Relaxed structures from a DFT study of interstitial O near the interface of Hf0.5Zr0.5O2/SiO2 on Si(001)

They can include metastable forms and reference structures, such as a clean host or a free molecule. Learned potentials proposed many of the starting structures, and made any amorphous part.

A periodic cell (H4Hf17O131Si122Zr16), relaxed in r2SCAN:
290
Lattice="10.8885 0 0 0 10.8885 0 1.0861 -0.355 38.0228" pbc="T T T"
O 2.858 2.731 0.148
O 8.308 8.105 0.207
Si 4.037 3.857 0.296
Si 9.454 9.258 0.261
Si 1.591 1.739 0.42
Si 1.982 7.032 0.398
Si 4.087 9.365 0.41
Si 7.191 6.969 0.525
Si 7.507 1.795 0.556
Si 9.178 3.579 0.608
Si 2.82 0.043 1.606
Si 0.233 8.147 1.556
Si 8.48 0.018 1.708
Si 5.676 2.775 1.655
Si 3.026 5.457 1.735
Si 8.305 5.379 1.812
Si 5.621 8.197 1.756
Si 0.098 2.765 1.858
Si 4.267 1.37 2.973
Si 9.779 6.792 3.01
Si 1.525 9.532 3.005
Si 7.03 9.575 3.05
Si 1.557 4.153 3.081
Si 4.336 6.802 3.141
Si 9.778 1.292 3.194
Si 6.923 4.096 3.168
Si 5.626 0.027 4.389
Si 2.926 2.732 4.38
Si 8.347 2.701 4.449
Si 2.906 8.19 4.396
Si 8.397 8.167 4.376
Si 0.212 5.488 4.451
Si 5.641 5.463 4.543
Si 0.251 10.837 4.499
Si 1.603 1.37 5.796
Si 6.977 1.361 5.792
Si 4.247 4.077 5.809
Si 9.73 4.089 5.784
Si 1.565 6.845 5.794
Si 7.054 6.835 5.813
Si 4.282 9.542 5.771
Si 9.73 9.497 5.803
Si 8.358 -0.005 7.125
Si 0.212 2.728 7.142
Si 5.634 2.729 7.149
Si 2.907 5.469 7.145
Si 5.659 8.19 7.148
Si 2.949 0.017 7.169
Si 8.39 5.449 7.173
Si 11.089 8.159 7.174
Si 4.312 1.379 8.536
Si 9.714 1.36 8.487
Si 1.559 4.114 8.506
Si 6.997 4.082 8.51
Si 4.292 6.807 8.503
Si 1.567 9.528 8.511
Si 7.025 9.545 8.517
Si 9.741 6.807 8.55
Si 11.055 -0.02 9.843
Si 5.692 0.026 9.883
Si 8.346 2.707 9.865
Si 2.953 2.784 9.852
Si 5.647 5.446 9.875
Si 11.095 5.443 9.9
Si 2.948 8.179 9.869
Si 8.366 8.177 9.893
Si 1.56 1.38 11.09
Si 9.682 4.083 11.213
Si 1.584 6.822 11.234
Si 6.987 6.815 11.24
Si 4.351 9.536 11.212
Si 7.027 1.36 11.303
Si 4.317 4.105 11.289
Si 9.705 9.538 11.283
Si 2.965 0.085 12.42
Si 11.06 2.656 12.453
Si 2.965 5.517 12.622
Si 8.337 5.46 12.596
Si 5.679 8.184 12.647
Si 11.11 8.176 12.597
Si 8.33 -0.036 12.715
Si 5.679 2.731 12.677
Si 1.531 4.042 13.73
Si 1.667 9.609 13.771
Si 4.28 1.311 13.947
Si 9.733 6.816 13.95
Si 9.785 1.326 13.952
Si 7.011 4.121 14.057
Si 4.253 6.922 14.065
Si 7.001 9.484 14.173
Si 2.63 2.519 15.084
Si 10.941 5.186 15.091
Si 0.561 0.188 15.192
Si 8.731 2.971 15.216
Si 3.28 8.775 15.244
Si 5.847 5.773 15.334
Si 5.095 10.402 15.262
Si 8.242 7.85 15.477
O 1.57 1.397 15.633
O 9.849 4.087 15.702
O 7.061 6.769 15.789
H 0.849 5.818 16.167
O 3.073 3.332 16.421
O 8.186 2.197 16.551
O 11.207 10.257 16.596
H 5.37 -0.051 16.662
O 5.096 5.434 16.742
O 2.494 8.654 16.712
O 8.916 8.114 16.96
Si 1.292 9.367 17.565
O 6.497 3.604 17.899
Si 7.865 2.749 18.039
Si 2.6 3.387 17.968
O 10.032 5.926 17.985
O 1.076 3.987 18.076
Si 5.312 4.677 18.145
Si 9.788 7.517 18.203
O 11.229 8.252 18.248
O 9.238 3.489 18.532
O 2.678 1.903 18.581
Si 10.515 4.516 18.646
O 3.833 4.213 18.656
O 1.978 10.263 18.725
O 7.427 1.556 19.011
O 5.929 5.61 19.317
Si 2.079 0.769 19.549
O 9.001 7.749 19.632
O 0.578 1.281 19.92
O 6.655 10.115 19.999
O 10.761 4.788 20.214
Si 7.529 0.582 20.283
O 9.126 0.282 20.437
Si 6.391 5.24 20.827
O 2.951 0.606 20.895
Si 10.386 1.048 21.073
O 7.848 4.601 21.083
Si 9.22 8.031 21.221
Hf 6.012 8.84 21.337
O 5.317 4.186 21.474
O 6.382 6.713 21.526
O 10.418 8.983 21.53
O 7.096 1.238 21.685
O 3.288 5.777 21.699
Zr 9.75 4.5 21.828
O 10.037 2.438 21.904
O 4.159 8.264 21.925
O 7.888 8.628 22.049
O 9.365 6.641 22.103
O 2.882 3.163 22.195
Si 3.921 4.384 22.232
O 1.565 7.692 22.182
O 11.013 0.298 22.371
Si 3.038 7.199 22.407
O 5.412 10.311 22.607
Hf 3.174 1.064 22.806
Zr 0.697 9.242 23.133
O 11.326 4.817 23.169
O 2.584 9.992 23.304
Zr 7.614 6.676 23.368
Hf 6.601 0.879 23.577
O 4.919 1.975 23.612
O 1.608 1.831 23.756
O 3.864 4.613 23.891
O 6.487 5.046 23.855
Hf 10.447 1.566 23.98
O 8.428 1.995 24.034
O 8.882 4.896 23.962
O 3.359 7.214 24.08
O 5.895 7.643 24.088
Hf 1.869 3.841 24.205
Zr 4.448 9.221 24.159
O 11.491 7.848 24.709
Zr 10.451 6.037 24.785
O 10.636 10.651 24.795
O 8.743 7.48 24.85
O 6.27 10.172 24.924
Hf 5.057 5.954 25.024
O 3.735 0.345 25.1
Zr 7.533 3.64 25.061
O 11.008 3.096 25.295
O 1.418 5.488 25.499
O 6.598 1.703 25.584
Zr 4.56 2.235 25.784
O 2.714 3.03 25.947
O 5.605 4.054 25.971
Hf 2.167 7.332 26.05
O 3.723 8.777 26.072
O 6.72 6.299 26.375
O 3.788 6.06 26.556
O 8.637 9.75 26.604
O 9.813 6.013 26.669
Zr 6.832 -0.244 26.817
Hf 10.54 10.453 26.839
O 1.476 0.797 26.925
Hf 8.319 7.592 26.86
O 1.282 9.135 26.922
O 8.009 3.766 26.968
Zr 3.047 10.486 26.958
O 9.944 1.482 27.107
Hf 0.94 2.737 27.201
O 4.729 0.892 27.401
O 6.497 8.819 27.643
Zr 6.509 4.945 27.954
O 1.895 6.871 28.077
O 9.974 7.931 28.127
O 7.299 1.144 28.249
O 10.406 3.937 28.265
Hf 8.886 2.525 28.445
O 2.255 3.767 28.384
O 4.917 3.661 28.493
Zr 3.363 5.476 28.543
O 8.055 6.166 28.613
Hf 9.994 5.879 28.835
O 5.207 6.428 28.927
O 2.855 9.659 28.927
O 10.626 10.344 28.936
Zr 0.863 8.528 29.038
Zr 5.614 1.872 29.281
O 0.918 1.89 29.416
O 7.308 3.482 29.477
Hf 5.716 8.364 29.482
O 5.401 10.5 29.737
O 3.727 1.507 29.964
O 11.152 6.945 30.193
O 9.266 1.897 30.346
Hf 2.362 2.977 30.286
O 2.914 5.105 30.438
O 7.385 8.192 30.384
Hf 3.582 10.359 30.617
Zr 10.908 0.527 30.653
O 9.565 4.71 30.816
O 1.029 9.417 30.946
O 4.457 8.541 31.076
O 5.861 2.516 31.339
Zr 7.945 3.272 31.475
O 1.963 0.954 31.677
O 1.06 3.719 31.727
Si 7.89 8.509 31.863
Si 10.594 4.547 32.045
O 3.526 3.407 32.144
O 9.321 7.929 32.107
O 7.087 4.982 32.161
Hf 11.308 7.902 32.21
O 7.613 10.031 32.24
O 2.423 7.226 32.316
O 9.979 0.205 32.431
Zr 2.537 5.226 32.547
Si 4.842 2.619 32.606
O 7.837 1.752 32.728
O 11.241 5.854 32.72
O 3.103 9.899 32.81
O 6.808 7.591 32.851
Si 8.475 0.303 33.006
O 4.261 1.145 33
Si 2.723 0.558 33.078
O 4.777 6.089 33.06
O 9.775 3.642 33.156
Si 6.383 5.912 33.233
Hf 3.996 8.093 33.232
O 5.993 8.408 33.759
O 5.44 3.366 33.936
O 11.196 8.687 34.03
O 1.896 0.859 34.394
O 2.437 5.216 34.519
O 8.237 0.069 34.608
O 7.144 5.802 34.651
Si 9.979 3.469 34.816
O 3.237 7.67 35.002
O 11.51 2.95 35.179
O 8.805 2.502 35.323
O 9.189 7.482 35.309
O 3.489 2.582 35.423
O 9.6 4.924 35.394
Si 10.703 8.115 35.448
Si 1.951 2.014 35.538
Si 5.116 2.832 35.466
Si 7.808 1.25 35.629
O 6.2 1.602 35.594
Si 8.452 6.066 35.593
Si 2.338 6.436 35.577
O 11.697 6.899 35.847
O 5.445 3.828 36.716
O 10.788 9.207 36.681
O 1.862 1.303 36.993
O 2.791 5.87 37.032
O 8.152 0.792 37.131
O 7.843 6.002 37.094
H 5.82 9.575 37.219
H 10.752 3.661 37.308
O 4.099 7.862 37.966

A periodic cell (H4Hf17O131Si122Zr16), relaxed in r2SCAN:
290
Lattice="10.8885 0 0 0 10.8885 0 1.0861 -0.355 38.0228" pbc="T T T"
O 2.857 2.768 0.157
O 8.313 8.151 0.166
Si 9.457 9.307 0.212
Si 4.025 3.906 0.3
Si 1.592 1.777 0.44
Si 1.987 7.081 0.384
Si 4.095 9.414 0.414
Si 7.196 7.015 0.49
Si 7.504 1.839 0.583
Si 9.184 3.613 0.612
Si 0.23 8.196 1.53
Si 2.826 0.084 1.615
Si 8.49 0.051 1.699
Si 5.67 2.827 1.662
Si 3.018 5.503 1.733
Si 5.631 8.233 1.743
Si 8.305 5.426 1.791
Si 0.1 2.804 1.873
Si 4.271 1.412 2.978
Si 9.781 6.835 2.992
Si 1.525 9.566 2.997
Si 7.039 9.609 3.042
Si 1.559 4.195 3.086
Si 4.342 6.841 3.133
Si 9.781 1.322 3.195
Si 6.928 4.144 3.163
Si 5.632 0.061 4.383
Si 8.347 2.737 4.441
Si 2.928 2.769 4.383
Si 0.209 5.531 4.444
Si 2.908 8.223 4.388
Si 8.401 8.2 4.37
Si 0.255 -0.021 4.498
Si 5.643 5.502 4.54
Si 1.606 1.401 5.795
Si 6.981 1.394 5.787
Si 4.252 4.111 5.808
Si 9.732 4.122 5.777
Si 1.567 6.878 5.789
Si 7.058 6.869 5.81
Si 9.734 9.527 5.801
Si 4.285 9.575 5.765
Si 8.36 0.025 7.12
Si 0.213 2.758 7.138
Si 5.636 2.758 7.147
Si 2.908 5.499 7.141
Si 5.659 8.22 7.143
Si 2.951 0.046 7.166
Si 8.391 5.477 7.169
Si 0.204 8.188 7.172
Si 4.315 1.405 8.533
Si 9.717 1.387 8.484
Si 1.562 4.141 8.501
Si 7 4.108 8.508
Si 4.294 6.834 8.5
Si 9.744 6.832 8.546
Si 1.571 9.554 8.509
Si 7.027 9.573 8.513
Si 11.056 0.004 9.84
Si 2.954 2.807 9.848
Si 5.693 0.048 9.881
Si 8.348 2.73 9.863
Si 5.647 5.47 9.872
Si 11.097 5.465 9.897
Si 2.95 8.201 9.867
Si 8.366 8.2 9.888
Si 1.562 1.402 11.087
Si 9.685 4.103 11.212
Si 1.585 6.84 11.232
Si 6.99 6.836 11.237
Si 4.354 9.554 11.211
Si 7.028 1.379 11.3
Si 4.318 4.125 11.286
Si 9.706 9.557 11.28
Si 2.965 0.102 12.415
Si 11.063 2.673 12.453
Si 2.964 5.532 12.621
Si 8.338 5.477 12.592
Si 5.681 8.199 12.648
Si 11.108 8.192 12.594
Si 8.329 -0.02 12.713
Si 5.677 2.747 12.673
Si 1.534 4.055 13.733
Si 1.67 9.622 13.764
Si 4.281 1.324 13.945
Si 9.788 1.338 13.948
Si 9.734 6.829 13.949
Si 7.014 4.135 14.05
Si 4.256 6.931 14.064
Si 7.003 9.498 14.175
Si 2.629 2.525 15.085
Si 10.94 5.197 15.093
Si 0.56 0.194 15.188
Si 8.73 2.981 15.21
Si 3.28 8.783 15.237
Si 5.848 5.777 15.336
Si 5.093 10.414 15.26
Si 8.241 7.858 15.479
O 1.568 1.403 15.631
O 9.847 4.098 15.7
O 7.056 6.78 15.788
H 0.845 5.829 16.171
O 3.074 3.325 16.428
O 8.178 2.201 16.537
O 11.206 10.257 16.59
H 5.365 -0.037 16.66
O 5.109 5.419 16.744
O 2.488 8.648 16.7
O 8.915 8.109 16.965
Si 1.289 9.362 17.556
O 6.48 3.569 17.916
Si 7.861 2.73 18.035
Si 2.594 3.379 17.974
O 10.034 5.918 17.989
O 1.07 3.976 18.073
Si 5.31 4.659 18.148
Si 9.788 7.508 18.205
O 11.226 8.249 18.244
O 9.23 3.48 18.524
O 2.672 1.898 18.594
Si 10.509 4.503 18.646
O 3.826 4.21 18.659
O 1.986 10.253 18.713
O 7.45 1.518 18.995
O 5.931 5.588 19.321
Si 2.082 0.75 19.552
O 9.001 7.729 19.635
O 0.579 1.244 19.934
O 6.659 10.082 19.988
O 10.755 4.761 20.216
Si 7.534 0.549 20.273
O 9.128 0.238 20.441
Si 6.393 5.204 20.829
O 2.957 0.574 20.894
Si 10.384 1.004 21.082
O 7.847 4.56 21.08
Si 9.222 7.995 21.227
Hf 6.02 8.806 21.326
O 5.32 4.147 21.474
O 6.387 6.675 21.533
O 10.426 8.938 21.539
O 7.096 1.211 21.671
O 3.293 5.732 21.694
Zr 9.746 4.456 21.83
O 10.034 2.395 21.909
O 4.17 8.221 21.93
O 9.361 6.601 22.104
O 7.889 8.595 22.05
O 2.881 3.122 22.195
Si 3.924 4.34 22.233
O 1.576 7.652 22.179
O 11 0.25 22.384
Si 3.046 7.154 22.404
O 5.414 10.278 22.59
Hf 3.178 1.023 22.808
Zr 0.706 9.194 23.141
O 11.325 4.768 23.17
O 2.588 9.95 23.299
Zr 7.615 6.635 23.373
Hf 6.598 0.851 23.563
O 4.917 1.943 23.61
O 1.608 1.787 23.759
O 3.865 4.567 23.893
O 6.491 5.003 23.863
Hf 10.447 1.511 23.989
O 8.431 1.947 24.043
O 8.883 4.85 23.961
O 3.367 7.159 24.072
O 5.903 7.6 24.097
Zr 4.46 9.174 24.144
Hf 1.87 3.797 24.203
O 11.496 7.797 24.708
Zr 10.449 5.99 24.784
O 10.66 10.614 24.832
O 8.746 7.436 24.859
O 6.288 10.138 24.899
Hf 5.062 5.91 25.031
O 3.745 0.304 25.089
Zr 7.537 3.599 25.08
O 11 3.043 25.302
O 1.414 5.434 25.493
O 6.594 1.664 25.582
Zr 4.557 2.205 25.792
O 2.703 2.987 25.956
O 5.605 4.011 25.976
Hf 2.178 7.274 26.043
O 3.729 8.722 26.041
O 6.723 6.254 26.39
O 3.786 5.995 26.553
O 8.652 9.702 26.628
O 9.799 5.943 26.663
Zr 6.859 10.625 26.788
Hf 8.326 7.541 26.871
O 1.299 9.082 26.921
Zr 3.068 10.434 26.938
Hf 10.553 10.397 26.883
O 1.488 0.751 27.004
O 7.998 3.713 26.988
O 9.941 1.424 27.149
Hf 0.91 2.682 27.193
O 4.718 0.858 27.398
O 6.463 8.813 27.603
Zr 6.504 4.904 27.981
O 1.88 6.774 28.048
O 10.011 7.867 28.11
O 7.267 1.106 28.259
O 10.393 3.873 28.277
O 2.215 3.661 28.427
Hf 8.862 2.469 28.485
O 4.895 3.622 28.495
Zr 3.361 5.367 28.538
O 8.063 6.141 28.628
Hf 10.007 5.827 28.826
O 3.028 9.481 28.833
O 5.17 6.395 28.91
Zr 0.92 8.45 29.013
O 10.686 10.264 28.977
Zr 5.561 1.775 29.311
Hf 5.58 8.389 29.389
O 7.294 3.459 29.488
O 11.709 1.821 29.569
O 5.343 10.512 29.779
O 3.638 1.441 29.96
O 11.218 6.852 30.184
Hf 2.296 2.911 30.338
O 9.181 1.816 30.384
O 2.895 5.066 30.445
O 7.194 8.245 30.402
Hf 3.428 10.303 30.62
Zr 10.816 0.436 30.747
O 9.558 4.677 30.814
O 1.376 9.368 30.875
O 4.401 8.515 31.063
O 9.777 8.9 31.132
O 5.803 2.528 31.337
Zr 7.895 3.283 31.487
O 1.951 0.878 31.771
O 1.039 3.728 31.795
Si 7.568 8.555 31.917
Si 10.563 4.555 32.066
O 7.09 5.031 32.12
Hf 11.328 7.904 32.127
O 9.116 7.967 32.122
O 3.478 3.366 32.178
O 7.498 10.092 32.327
O 2.432 7.234 32.365
O 9.924 0.358 32.572
Si 4.823 2.618 32.637
Zr 2.522 5.189 32.551
O 11.19 5.893 32.711
O 7.734 1.806 32.793
O 6.552 7.685 32.887
O 3.219 9.866 32.882
O 4.764 6.012 33.047
Si 8.394 0.366 33.069
Si 2.767 0.509 33.15
O 4.277 1.152 33.078
Hf 4.083 8.005 33.09
O 9.734 3.666 33.178
Si 6.401 6.005 33.172
O 11.139 8.736 33.923
O 5.419 3.387 33.952
O 1.93 0.807 34.465
O 2.44 5.24 34.513
O 7.195 5.861 34.583
O 8.144 0.096 34.665
Si 9.965 3.473 34.83
O 3.413 7.653 34.937
O 11.492 2.927 35.17
O 9.237 7.497 35.265
O 8.78 2.529 35.355
O 3.456 2.623 35.445
O 9.624 4.939 35.414
Si 10.732 8.177 35.38
Si 5.081 2.882 35.483
Si 2.426 6.496 35.536
Si 1.939 2.009 35.558
Si 8.479 6.094 35.562
Si 7.762 1.296 35.679
O 6.16 1.655 35.66
O 11.801 7.027 35.761
O 10.785 9.258 36.627
O 5.41 3.897 36.72
O 1.847 1.329 37.027
O 2.816 5.93 37.008
O 7.843 6.061 37.054
O 8.127 0.827 37.171
H 5.827 9.627 37.222
H 10.767 3.675 37.309
O 4.104 7.916 37.963

A periodic cell (H4Hf17O131Si122Zr16), relaxed in r2SCAN:
290
Lattice="10.8885 0 0 0 10.8885 0 1.0861 -0.355 38.0228" pbc="T T T"
O 2.859 2.768 0.157
O 8.314 8.149 0.166
Si 9.456 9.306 0.212
Si 4.027 3.906 0.3
Si 1.594 1.776 0.44
Si 1.987 7.081 0.385
Si 4.095 9.413 0.414
Si 7.196 7.013 0.49
Si 7.505 1.838 0.583
Si 9.184 3.612 0.613
Si 0.23 8.195 1.53
Si 2.827 0.083 1.615
Si 8.49 0.05 1.699
Si 5.671 2.826 1.662
Si 3.018 5.503 1.734
Si 5.631 8.232 1.744
Si 8.306 5.424 1.792
Si 0.101 2.803 1.873
Si 4.272 1.411 2.979
Si 9.781 6.835 2.992
Si 1.525 9.565 2.998
Si 7.039 9.608 3.042
Si 1.559 4.194 3.087
Si 4.342 6.84 3.133
Si 9.782 1.321 3.195
Si 6.929 4.143 3.163
Si 5.632 0.06 4.384
Si 8.347 2.736 4.442
Si 2.928 2.768 4.384
Si 0.209 5.529 4.444
Si 2.908 8.223 4.388
Si 8.401 8.199 4.371
Si 0.255 -0.022 4.499
Si 5.643 5.501 4.54
Si 1.606 1.4 5.795
Si 6.981 1.393 5.788
Si 4.252 4.109 5.809
Si 9.732 4.121 5.778
Si 1.567 6.877 5.789
Si 7.058 6.868 5.811
Si 9.734 9.526 5.801
Si 4.285 9.573 5.765
Si 8.36 0.024 7.121
Si 0.212 2.756 7.138
Si 5.636 2.757 7.147
Si 2.908 5.498 7.141
Si 5.659 8.219 7.144
Si 2.951 0.045 7.167
Si 8.391 5.476 7.17
Si 0.204 8.187 7.173
Si 4.315 1.403 8.534
Si 9.717 1.386 8.484
Si 1.562 4.139 8.501
Si 7 4.107 8.508
Si 4.294 6.833 8.5
Si 9.744 6.831 8.547
Si 1.571 9.553 8.509
Si 7.027 9.572 8.513
Si 11.056 0.002 9.841
Si 2.954 2.806 9.848
Si 5.693 0.046 9.881
Si 8.347 2.729 9.864
Si 5.647 5.468 9.873
Si 11.096 5.464 9.897
Si 2.95 8.2 9.868
Si 8.366 8.199 9.889
Si 1.562 1.4 11.088
Si 9.685 4.101 11.212
Si 1.585 6.839 11.232
Si 6.99 6.835 11.237
Si 4.354 9.553 11.211
Si 7.028 1.378 11.301
Si 4.317 4.124 11.286
Si 9.706 9.556 11.28
Si 2.965 0.101 12.416
Si 11.063 2.672 12.453
Si 2.964 5.53 12.621
Si 8.338 5.476 12.592
Si 5.681 8.198 12.648
Si 11.108 8.191 12.594
Si 8.329 -0.021 12.713
Si 5.677 2.746 12.674
Si 1.533 4.054 13.734
Si 1.669 9.621 13.764
Si 4.281 1.322 13.945
Si 9.788 1.337 13.948
Si 9.733 6.828 13.95
Si 7.014 4.134 14.05
Si 4.256 6.93 14.065
Si 7.003 9.497 14.175
Si 2.628 2.524 15.086
Si 10.94 5.196 15.093
Si 0.56 0.193 15.189
Si 8.73 2.979 15.211
Si 3.28 8.781 15.237
Si 5.848 5.775 15.336
Si 5.093 10.412 15.261
Si 8.241 7.856 15.48
O 1.568 1.402 15.632
O 9.847 4.097 15.7
O 7.056 6.779 15.788
H 0.844 5.828 16.171
O 3.074 3.324 16.428
O 8.179 2.199 16.538
O 11.206 10.255 16.59
H 5.364 -0.039 16.661
O 5.108 5.418 16.745
O 2.488 8.646 16.7
O 8.915 8.107 16.965
Si 1.289 9.36 17.557
O 6.481 3.568 17.915
Si 7.862 2.728 18.035
Si 2.595 3.377 17.974
O 10.034 5.916 17.989
O 1.07 3.974 18.073
Si 5.31 4.657 18.148
Si 9.788 7.506 18.206
O 11.226 8.247 18.244
O 9.23 3.478 18.524
O 2.672 1.896 18.594
Si 10.509 4.501 18.647
O 3.826 4.208 18.66
O 1.986 10.251 18.713
O 7.45 1.517 18.996
O 5.931 5.586 19.322
Si 2.083 0.748 19.552
O 9.001 7.727 19.636
O 0.579 1.242 19.934
O 6.66 10.081 19.988
O 10.755 4.759 20.216
Si 7.535 0.547 20.273
O 9.129 0.236 20.44
Si 6.394 5.202 20.83
O 2.958 0.573 20.894
Si 10.384 1.003 21.082
O 7.848 4.558 21.08
Si 9.223 7.993 21.227
Hf 6.021 8.804 21.326
O 5.321 4.145 21.474
O 6.388 6.673 21.533
O 10.426 8.937 21.54
O 7.096 1.21 21.67
O 3.293 5.73 21.695
Zr 9.747 4.454 21.83
O 10.035 2.393 21.909
O 4.171 8.219 21.929
O 9.362 6.599 22.105
O 7.889 8.594 22.051
O 2.881 3.12 22.196
Si 3.924 4.339 22.234
O 1.576 7.651 22.179
O 11.001 0.249 22.384
Si 3.047 7.152 22.404
O 5.414 10.277 22.589
Hf 3.179 1.022 22.808
Zr 0.706 9.192 23.141
O 11.325 4.766 23.17
O 2.589 9.948 23.299
Zr 7.615 6.633 23.374
Hf 6.598 0.85 23.562
O 4.917 1.942 23.609
O 1.609 1.785 23.759
O 3.866 4.565 23.894
O 6.492 5.002 23.864
Hf 10.447 1.51 23.989
O 8.431 1.946 24.043
O 8.883 4.849 23.961
O 3.368 7.158 24.072
O 5.903 7.598 24.098
Zr 4.461 9.173 24.144
Hf 1.871 3.795 24.204
O 11.497 7.796 24.708
Zr 10.45 5.989 24.784
O 10.661 10.613 24.832
O 8.746 7.435 24.859
O 6.29 10.136 24.898
Hf 5.063 5.909 25.031
O 3.746 0.302 25.089
Zr 7.538 3.598 25.08
O 11.001 3.041 25.302
O 1.415 5.433 25.492
O 6.595 1.663 25.582
Zr 4.557 2.204 25.791
O 2.703 2.986 25.956
O 5.606 4.01 25.976
Hf 2.179 7.273 26.043
O 3.73 8.721 26.041
O 6.724 6.253 26.391
O 3.786 5.995 26.553
O 8.653 9.7 26.628
O 9.801 5.943 26.664
Zr 6.861 10.624 26.787
Hf 8.327 7.54 26.871
O 1.3 9.081 26.921
Zr 3.07 10.433 26.939
Hf 10.554 10.396 26.883
O 1.489 0.75 27.005
O 7.999 3.713 26.988
O 9.943 1.423 27.149
Hf 0.912 2.681 27.195
O 4.719 0.858 27.398
O 6.463 8.814 27.603
Zr 6.505 4.904 27.982
O 1.88 6.773 28.048
O 10.012 7.866 28.111
O 7.268 1.105 28.259
O 10.394 3.872 28.278
O 2.216 3.661 28.427
Hf 8.863 2.468 28.484
O 4.897 3.623 28.497
Zr 3.363 5.368 28.539
O 8.065 6.14 28.628
Hf 10.009 5.827 28.827
O 3.031 9.478 28.833
O 5.171 6.396 28.91
Zr 0.922 8.449 29.014
O 10.688 10.263 28.977
Zr 5.563 1.774 29.311
Hf 5.58 8.39 29.39
O 7.296 3.459 29.488
O 11.712 1.821 29.569
O 5.344 10.513 29.781
O 3.639 1.441 29.96
O 11.221 6.852 30.184
Hf 2.299 2.912 30.338
O 9.184 1.815 30.383
O 2.895 5.067 30.445
O 7.194 8.244 30.402
Hf 3.428 10.302 30.621
Zr 10.818 0.436 30.746
O 9.56 4.677 30.814
O 1.378 9.368 30.875
O 4.402 8.515 31.064
O 9.778 8.896 31.131
O 5.805 2.527 31.338
Zr 7.897 3.282 31.487
O 1.955 0.878 31.771
O 1.042 3.727 31.796
Si 7.569 8.553 31.917
Si 10.566 4.555 32.066
O 7.091 5.029 32.121
Hf 11.329 7.903 32.127
O 9.117 7.965 32.122
O 3.481 3.366 32.178
O 7.5 10.09 32.327
O 2.434 7.235 32.366
O 9.926 0.356 32.57
Si 4.826 2.619 32.638
Zr 2.525 5.189 32.552
O 11.192 5.893 32.711
O 7.738 1.805 32.793
O 6.553 7.684 32.887
O 3.222 9.867 32.883
O 4.763 6.011 33.046
Si 8.396 0.364 33.069
O 4.28 1.153 33.08
Hf 4.085 8.006 33.092
Si 2.77 0.51 33.15
O 9.737 3.664 33.179
Si 6.401 6.004 33.172
O 11.137 8.735 33.923
O 5.422 3.388 33.952
O 1.933 0.808 34.464
O 2.44 5.24 34.514
O 7.195 5.858 34.584
O 8.148 0.095 34.664
Si 9.968 3.472 34.831
O 3.414 7.653 34.938
O 11.495 2.928 35.171
O 9.236 7.495 35.265
O 8.782 2.528 35.356
O 3.459 2.624 35.445
O 9.625 4.939 35.413
Si 10.73 8.176 35.38
Si 5.085 2.882 35.484
Si 2.425 6.496 35.536
Si 1.942 2.01 35.558
Si 8.479 6.092 35.562
Si 7.765 1.295 35.679
O 6.163 1.654 35.657
O 11.8 7.028 35.761
O 10.783 9.258 36.627
O 5.415 3.897 36.721
O 1.85 1.329 37.027
O 2.816 5.931 37.009
O 7.843 6.058 37.054
O 8.128 0.826 37.171
H 5.827 9.626 37.223
H 10.767 3.673 37.309
O 4.105 7.915 37.964
